compound & space group & theory & computed bandgap energy [eV] \\
\hline
Pt₇RhO₁₅F & R3 & B3LYP & 0.71 \\
SrZrN₂ & P6₃/mmc & HSE06 & 1.42 \\
Rb₄AsCl₃ & P2₁ & r2SCAN+rVV10 & 0.98 \\
In₃₄WN₃₆ & P3 & HSE06 & 0.73 \\
Nb₂FeAl₃ & R3̄m & r2SCAN & 0.00 \\
HfSn2O4 & P42/mbc & HSE06 & 2.71 \\
BiCu₂₄As₇SeS₃₁ & Cm & r2SCANh & 0.35 \\
Ni₆Ga₂O₉ & P3̄1m & HSE06 & 4.32 \\
Bi₂O₂(C₄O₄) & C2/m & HSE06 & 3.40 \\
GdSb₁₇As₆TeS₃₅ & P1 & HSE06 & 1.78 \\
Ta₇Pb₂C₆ & P3̄m1 & r2SCAN & 0.00 \\
Be₂SbI & I4̄2d & HSE06 & 2.42 \\